Calculated properties

OH-terminated α-cristobalite SiO2(101), 4.9 single SiOH/nm², reaction O-H* + CoCp(CO)2 → O-Co(CO)2* + CpH (first ligand exchange), 1.63 nm² cell / rev-vdW-DF2//r2SCAN+rVV10 (remark: not checked against measurements) / adsorption energy before reaction (negative if bound): -0.69 eV / energy of the separated products relative to the separated reactants: 2.01 eV / energy change from the separated reactants to the separated products, at the energetically preferred site found: 1.55 eV / reaction energy from separated reactants to adsorbed products, before desorption: 0.46 eV / energy required to desorb the gaseous product: 1.56 eV